| Compound | Case | Theory | Remark | Result |
|---|---|---|---|---|
| atomic F adsorbed on α-quartz SiO2(10-10) with 7.6 vicinal silanols per nm² | coverage of 0.76 nm⁻² | rev-vdW-DF2//r2SCAN+rVV10 | the same calculation in r2SCAN+rVV10 missed its lab check | E_slab+ads − E_slab − E_ads,free -1.25 eV; E(adsorbate/surface) − E(surface) − ½E(F2) -0.07 eV |
| amorphous InGaZnO4 of low density (5.53 g/cm³) | O atom (bonded to 1 In, 1 Ga and 1 Zn; 3.16 Å from the defect) at interstitial H (charge -1; as H on metal; nearest metals Zn at 1.7 Å, In at 1.9 Å, Ga at 3.1 Å, Ga at 3.4 Å and Zn at 3.4 Å) | r²SCAN | such values missed their lab check; a learned potential made the glass; usually not the lowest form at this charge | ¹⁷O NMR quadrupolar coupling parameter C_Q 5.10 MHz; quadrupolar asymmetry parameter ηQ 0.62 |